First-principles data

formula; symmetry; case; theory; remark; result
wurtzite AlN; P63mc; (S_N + S_N) complex, charge -1, spin 1/2, about Cs symmetry, nucleus: N with 4 Al at 1.83 to 1.89 Å, 1.89 Å from the atom with the most spin, mean of 2 alike; DD-PBE0 on HSE06 geometries; -; "isotropic part of the nitrogen-14 hyperfine tensor 39.2 MHz; axial part b of the ¹⁴N hyperfine interaction (A∥ = a_iso + 2b) 2.01 MHz; CQ(¹⁴N) -0.55 MHz; site spin magnetisation (Voronoi-cell integration) 0.056 electrons"
splitting of surface-bound SiHCl3 into adsorbed SiCl3 and one hydrogen adatom on the silicon-terminated (110) face of Mo3Si precovered with 11.8 nitrogen atoms per square nanometer; -; surface cell area 1.35 nm²; harmonic transition-state theory on rev-vdW-DF2; "this method missed its lab check on clean surfaces' barriers; the layer has a lower arrangement that the search missed; the surface itself rearranges; counts from the reactant's rearranged layer; may include a further rebuilding of the surface"; decadic logarithm of the reactive sticking coefficient at 300 °C in the absence of blocking by the layer -4.3
second transition state in the aqueous cleavage of the Si-P bond of SiF3-PH2 (a cluster model of phosphorus-doped silicon) by water; -; "3 further explicit waters, in pure water, associative path; at this point: H transfer"; B3LYP-D4/C-PCM; -; "silicon–phosphorus separation along the bond to the leaving group 2.263 Å; absolute value of the imaginary frequency 481 cm^-1"
NH2NH on Ru(0001) with 5.9 preadsorbed CH3 per nm²; -; surface cell area 1.02 nm²; RPBE//rev-vdW-DF2; the same calculation in rev-vdW-DF2 missed its lab check on clean surfaces; "ΔE_form (ref. NH3(g) and H2(g)) 1.61 eV; ΔE_ads relative to the clean surface (positive = weaker adsorption) 0.52 eV"
amorphous Ga-Zn oxide (Ga:Zn = 5:1); -; "O atom (bonded to 3 Ga and 1 Zn; 3.34 Å from the defect) at an O vacancy holding two H (charge 0; as two H on metals; the missing O was bonded to 3 Ga; nearest metals Ga at 1.7 Å, Ga at 1.9 Å, Ga at 2.1 Å, Zn at 2.9 Å and Ga at 3.0 Å)"; LAK on r2SCAN geometries; "such values missed their lab check; a learned potential made the glass"; ¹⁷O QCC (C_Q) 2.79 MHz
the reaction Ti(N(CH3)2)2Cl2* + H* → Ti(N(CH3)2)2Cl* + HCl* on Si-terminated C49-TiSi2(021) (axes a < c < b); -; -; harmonic transition-state theory on optB88-vdW//rev-vdW-DF2; the same calculation in rev-vdW-DF2 missed its lab check on barriers; "log₁₀(k1/s⁻¹), forward step, per site with θ = 1 for each adsorbed reactant, T = 200 °C -3.3; log₁₀(k1/s⁻¹), forward step, per site with θ = 1 for each adsorbed reactant, T = 300 °C -0.5; log₁₀(k1/s⁻¹), forward step, per site with θ = 1 for each adsorbed reactant, T = 400 °C 1.5; log10 of the reverse rate coefficient in s⁻¹ per surface site at 300 °C, for unit coverages of the reacting species 9.2"
monoclinic HfO2; -; (Y_Hf + Cu_i) complex, charge +1, spin 1/2, about C1 symmetry, nucleus: Hf with 7 O at 2.05 to 2.20 Å and 1 Cu at 2.55 Å, 2.55 Å from the atom with the most spin; HSE06 hybrid DFT; "hardly checked against measurements for such a metal; the isotropic part lacks core polarization"; "A_iso(¹⁷⁷Hf) -5.50 MHz; axial part (A∥ − A_iso)/2 of the ¹⁷⁷Hf hyperfine tensor -0.31 MHz"
reactant-side complex in the gas-phase protolytic ligand exchange Ga(CH3)3 + CH3C(O)OH → Ga(CH3C(O)O)(CH3)2 + CH4; -; singlet spin state; ωB97M-V//ωB97X-D3(BJ); not checked against measurements; relative enthalpy ΔH at 298 K (isolated reactants taken as zero) -56.6 kJ/mol
amorphous In-Ga-Zn oxide (In:Ga:Zn = 4:1:1); -; "O atom (bonded to 2 In, 1 Ga and 1 Zn; 3.52 Å from the defect) at an O vacancy with one H 2.6 Å away (charge -1; as H on metal; the missing O was bonded to 3 In and 1 Zn; the metals nearest to the vacant site are Ga at 1.7 Å, In at 1.7 Å, In at 2.5 Å, In at 2.9 Å and Zn at 3.2 Å)"; r2SCAN meta-GGA; "such values missed their lab check; a learned potential made the glass; metals trap two of the electrons, and in HSE06 such forms are almost never as stable as charge +1"; "¹⁷O QCC (C_Q) -2.25 MHz; quadrupole asymmetry parameter η 0.11"
amorphous-phase InGaZnO4; -; "O atom (bonded to 1 In, 1 Ga and 1 Zn; 2.68 Å from the defect) at interstitial H (charge +1; as a hydroxyl; nearest metals Ga at 2.5 Å, Ga at 2.5 Å, In at 2.8 Å, In at 2.8 Å and Ga at 3.2 Å)"; LAK on r2SCAN geometries; "such values missed their lab check; a learned potential made the glass; includes a lasting rearrangement of the glass; the sign means little, as η is near 1"; ¹⁷O QCC (C_Q) -4.70 MHz
gas-phase protolysis RhCp(CO)2 + CH3C(O)OH → Rh(CH3C(O)O)(CO)2 + CpH; -; -; r2SCAN-D4//ωB97X-D3(BJ); the same calculation in ωB97M-V missed its lab check on transition metals' reaction enthalpies; enthalpy of reaction at 298 K 53.4 kJ/mol
surface reaction HI(a) → H(a) + I(a) over Al-terminated Al3Ti(110) precovered by I at 6.4 per nm²; -; surface cell area 1.4 nm²; harmonic transition-state theory on rev-vdW-DF2; "this method missed its lab check on clean surfaces' barriers; the layer has a lower arrangement that the search missed; may be too fast, as any rise to the separated fragments isn't counted"; "log10 of the forward rate constant in s⁻¹ at 200 °C 5.9; log10 of the forward rate constant in s⁻¹ at 300 °C 7.0; log10 of the forward rate constant in s⁻¹ at 400 °C 7.8; decadic logarithm of the reactive sticking coefficient at 300 °C in the absence of blocking by the layer -5.5"
SrZrO3 in the perovskite structure with 1 Al and 1 F substituting for Zr and O, respectively, per 8 f.u.; -; lowest-energy config. found, stress = 0, SG P1, pseudocubic a ≤ b ≤ c; PBEsol on r2SCAN+rVV10 geometries; this method missed its lab check; "ion-clamped dielectric constant in the a direction 4.51; optical dielectric constant along the b axis 4.52; ε^∞_cc 4.46"
zircon (ZrSiO4); -; Ru_Zr; r2SCAN with HSE06 band edges; -; highest stable charge state 2 e
cubic Al3Sc; Pm-3m; Ta solute atom at an Al lattice site, coherent TB on (111),, mirror-type twin boundary; RPBE on rescaled r2SCAN geometries (VASP); not checked against measurements; "E_seg at the site nearest the fault plane, negative for binding -0.019 eV; minimum segregation energy among sites near the fault, negative if attractive -0.059 eV"
As3≡Ga• dangling bond near the HfO2/GaAs(110) interface; -; 1.0 Å into the GaAs from interface 2, the lower (110) face of GaAs against HfO2, total charge 0, reaction: Ga• + H2O → Ga-OH + H; HISS; "one path at one site in one model; the dangling bond's spin starts on another atom; the released atom ends up bonded, not free; the reactants have a lower arrangement; not checked against measurements"; "ΔE‡ (forward) 0.61 eV; reaction energy -0.52 eV"